r2SCAN-D4//ωB97X-D3(BJ) predicts that vapor-phase ScBr2(NH2) splitting into neutral ScBr2 and NH2 fragments (remark: not checked against measurements) has a BDE(0 K) of 4.29 eV.
PBEsol on HSE06 geometries predicts that a substitutional oxygen atom in cubic diamond (carbon) (charge +1, spin 1/2, about C3v symmetry, nucleus: C with 3 C at 1.48 Å, with the most spin) has a ¹³C Fermi contact term a of 98.5 MHz, a ¹³C anisotropic hyperfine parameter b (A∥ = a + 2b) of 69.3 MHz and a spin-up minus spin-down electron count in the atom's Voronoi cell of 0.587 electrons.
PBEsol on r2SCAN+rVV10 geometries gives a free-standing (001) film of 6 cation layers cut from polar orthorhombic (Pca21) ZrO2 (polar axis c, with 2 × (O replaced by NH) on each face per 27 Å² cell, faces named by its polarization as cut) (remark: not checked against measurements; the film left that phase as it relaxed, and what it became depends on the search; sensitive to the arrangement of H) a vacuum level of the positively polarized surface relative to the negatively polarized surface of 0.00 eV.
r2SCAN ΔSCF on r2SCAN+rVV10 geometries gives a surface In atom (bonded to 3 O, and to C of the adsorbate; 0.5 Å below the adsorbate-free surface's top heavy atom) beside reacted MgCp2 (split into C5H5Mg (on O and Zn) and C5H5 (on In)) on clean surface of InGaZnO4 in the amorphous phase (coverage 0.86 per nm²) (remark: its lab check passed, but had no case like this; one small patch, and a learned potential made the glass; its calibration, in a metal, may not carry over; other products may be lower) an EB(In 3d5/2) (adsorbate-free surface E_vac = 0, calibrated to one experimental line) of 450.23 eV.